Simulation summary

With scalar-relativistic r2SCAN, we obtain for an isolated pair of neutral Zr atoms (lowest electronic state found, the interaction energy over the bare nuclei's repulsion) (remark: not checked against measurements; r2SCAN's free Zr atom has a configuration that isn't the lowest in CCSD(T)) a screening function of the repulsive pair potential at 1 Å of 0.00853, a screening function of the repulsive pair potential at 1.1 Å of 0.00591, a screening function of the repulsive pair potential at 1.2 Å of 0.00409, a screening function of the repulsive pair potential at 1.3 Å of 0.00277, a screening function of the repulsive pair potential at 1.4 Å of 0.00180 and a screening function of the repulsive pair potential at 1.5 Å of 0.00112.
Calculations on hexafluoroacetylacetone (enol) adsorbed on hydroxylated anatase TiO2(001), with 4.7 terminal OH per nm² (molecularly adsorbed at 0.78 per nm²) with rev-vdW-DF2//r2SCAN+rVV10 (remark: not checked against measurements; the real surface's reconstruction is left out) yield an adsorption energy E_ads (negative = exothermic) of -0.69 eV.
With harmonic transition-state theory on rev-vdW-DF2, we obtain for *CH3CH2CH2CH2 → *CH3CH2CH2CH + *H over W(110) (remark: this method missed its lab check on barriers) a log10 of the rate constant of the forward reaction in s⁻¹ at 200 °C of 9.8, a log10 of the rate constant of the forward reaction in s⁻¹ at 300 °C of 10.4, a log10 of the rate constant of the forward reaction in s⁻¹ at 400 °C of 10.9 and a log10 of the reverse rate coefficient in s⁻¹ per surface site at 300 °C, for unit coverages of the reacting species of 4.7.
Calculations on interstitial hafnium (Hf_i) in monoclinic hafnium dioxide (space group P21/c) (lowest-energy structure taken separately for each charge) with HSEsol (remark: not checked against measurements) yield a minimum principal component of the elastic dipole tensor, charge state +2, Fermi level at the valence band maximum (positive for expansion) of 8.4 eV, a P2 (principal elastic dipole components ordered P1 ≤ P2 ≤ P3, positive = expansive), q = +2, EF = E_VBM of 21.5 eV and a highest elastic dipole principal value for the defect with charge +2, Fermi level at the top of the valence band (expansion positive) of 25.6 eV.